Computed values

Task: estimate the r2SCAN+SOC result for Zr₂TeSe in Amm2.
Answer: calculated band gap 0.00 eV

Task: estimate the DFT (r2SCAN) result for a Cu₂SiSeTe₂(010) slab in Cmc2₁ (10.5 Å film).
Answer: calculated band gap 0.18 eV

Task: estimate the HSEsol result for Be2Zn3SSe4 in Imm2.
Answer: calculated band gap 3.23 eV

Q: What does HSE12 give for the (110) surface of BaHfWN4 in P21/m (7.9 Å film)?
A: The calculated band gap is 3.18 eV.

Q: What does SOGGA give for a Sr₃CaZn₂(110) slab in P4mm (8.1 Å film)?
A: The calculated band gap is 0.00 eV.

Task: estimate the rVV10 result for a sheet of ScInS₃ in Cmc2₁ (2 layers).
Answer: calculated band gap 1.71 eV

Task: estimate the hybrid DFT (HSE06) result for CdZn₂S₂Se in R3m.
Answer: calculated band gap 1.75 eV

Task: estimate the sX-LDA result for a Be₃ZnCd₂Se₃Te₃(10-10) slab in P31m (6.1 Å film).
Answer: calculated band gap 2.64 eV

Q: What does vdW-DF-C09 give for AgAl in C2/m?
A: The calculated band gap is 0.00 eV.

Task: estimate the PBEsol+DMFT result for a BaCoTe₂O₈(100) slab in C2/m (4.2 Å film).
Answer: calculated band gap 0.00 eV

Task: estimate the rVV10 result for a sheet of Zr₃NbS₈ in R-3m (1 layer).
Answer: calculated band gap 0.00 eV

Task: estimate the HISS result for a RbK₂NbO₄(100) slab in I-42m (11.8 Å film).
Answer: calculated band gap 5.15 eV

Task: estimate the r2SCAN+SOC result for MgZrPdCu in F-43m.
Answer: calculated band gap 0.00 eV

Q: What does HSE06+D3(BJ) give for Sc3CF3 in R-3?
A: The calculated band gap is 0.00 eV.

Q: What does HLE16 give for In2GaAlSe6 in C2/c?
A: The calculated band gap is 1.26 eV.

Task: estimate the hybrid DFT (HSE06) result for a (10-10) film of Hf₂Ni₄ZnIn (about 7 Å thick, with Co for the outermost Ni).
Answer: calculated band gap 0.00 eV